Compound; Symmetry; Case; Functional; Remark; Result
Sc3In2AlN6; P3m1; +1.5% biaxial strain in the (0001) plane, other dimensions held; PBEsol; -; "hole effective mass m_h* harmonically averaged over directions 0.559 m_e; energy difference ΔE with respect to the unstrained lattice 7.568 meV/atom; mean in-plane stress σ_∥ (positive = tensile) 7.289 GPa"
HAlO2; -; free-standing 2D crystal, uniaxially strained in-plane by -1.2%, normal to a shortest lattice vector; r2SCAN+D4; doubtful: the differences between the cells may be largely numerical noise or rounding; hole effective mass m_h* harmonically averaged over directions 0.774 m_e